Within r²SCAN, CaSc2O4 [Pnma] is found to have a mh* along the heaviest direction of 4.71 m_e, a splitting between the top two valence bands at the VBM of 0.10 eV, a smallest vertical gap to the next band up among states near the conduction band edge of 0.20 eV, a smallest energy separation to the next band among states near the valence band maximum of 0.00 eV, an energy separation between the CBM and the opposite-spin conduction band edge of 0.00 eV and an abs(Ev↑ − Ev↓) of 0.00 eV. MgAg2GeTe4 [I-4] was studied in r2SCAN+rVV10, where its net magnetic moment μ equals 0.0 μB per atom. AuThGe [P3m1] was studied in isotropic Eliashberg theory in PBEsol, where its superconducting transition temperature from isotropic Eliashberg theory equals 3.1 K. Within r²SCAN, ScLi12F15 [C2/m] (temperature: 300) is found to have a κL along the highest-κ direction at 300 K (r2SCAN, BTE) of 3.95 W m-1 K-1, an isotope-pure κph at T = 300 K, averaged over directions (BTE, r2SCAN) of 3.56 W m-1 K-1, a four-phonon scattering fraction for heat-carrying modes at 300 K from the Boltzmann transport equation with r2SCAN of 12 % and a Λ at κ_cum/κL = 0.5 (r2SCAN phonon BTE, 300 K) of 8.9 nm. ZnAg2Br3Cl [Pmn21] was studied in TASK, where its computed difference between the minimum direct gap and the fundamental gap with the TASK functional equals 0.00 eV. Hf7O10F8 [P21/m] was studied in a learned potential, on a structure that the potential relaxed and DFT didn't, where its equilibrium volume V0 from ML force field relaxation only (no DFT relaxation) equals 13.24 A^3/atom, its MLIP formation energy (MLIP-relaxed structure, no DFT relaxation) equals -3.898 eV atom⁻¹ and its machine-learned force field energy above the hull of competing phases (MLFF-optimised geometry, not optimised by DFT) equals 66 meV atom⁻¹. Within r²SCAN, Y3GePo2 [P-3m1] is found to have a lowest principal value of ρe-ph at 300 K from the r2SCAN functional of 37.15 μΩ·cm. Within r²SCAN, BPO3F2 [Cc] is found to have a D_calc of 2.66 g/cm^3, a formation energy with respect to competing phases of -10 meV atom⁻¹ and a cohesive energy per atom of 5.47 eV atom⁻¹.